Calculations on Sr7MgTa32O88 (space group P312, #149) with DFT (r2SCAN) yield a net moment of 0.00 μB per atom.
With DFT (r2SCAN), we obtain for AgCd15O8Te8 (space group C2) (remark: the magnetic order is undecided) a net moment of 0.03 μB per atom.
Calculations on AlB2-type TiB2 (space group P6/mmm, #191) with DFT (r2SCAN) yield a net moment of 0.00 μB per atom.
With r2SCAN+U, we obtain for Ca5Y3Mn3Ti5O24 (space group P1) (remark: the magnetic order is undecided) a net moment of 0.30 μB per atom.
Calculations on Ba2ZnGe3 (space group Fmmm, #69) with DFT (r2SCAN) yield a net moment of 0.00 μB per atom.
With DFT (r2SCAN), we obtain for A15 Nb3Si a net moment of 0.00 μB per atom.
Calculations on Sc2GeSe4 (space group Fd-3m, #227) with r2SCAN+rVV10 yield a net moment of 0.00 μB per atom.
Calculations on LaPdSn2 (space group Cmcm, #63) with DFT (r2SCAN) yield a net moment of 0.00 μB per atom.
Calculations on Ba16CaMn7I48 (space group P-1, #2) with r2SCAN+U+rVV10 (remark: the magnetic order is undecided) yield a net moment of 0.07 μB per atom.
Calculations on MgNb3O8 (space group Cm, #8) with DFT (r2SCAN) yield a net moment of 0.00 μB per atom.
With r2SCAN+rVV10, we obtain for KLiTe2 (space group C2, #5) a net moment of 0.00 μB per atom.
Calculations on Pa4Al3 (space group P6/mmm, #191) with DFT (r2SCAN) yield a net moment of 0.00 μB per atom.
With DFT (r2SCAN), we obtain for CaMgZn (space group Amm2) a net moment of 0.00 μB per atom.
Calculations on InAlN2 (space group I-42d, #122) with r2SCAN+rVV10 yield a net moment of 0.00 μB per atom.
Calculations on Al4GeC4 (space group P63mc, #186) with hybrid DFT (HSE06) yield a net moment of 0.00 μB per atom.
Calculations on α-Ta5Si3 (space group I4/mcm, #140) with DFT-PBEsol yield a net moment of 0.00 μB per atom.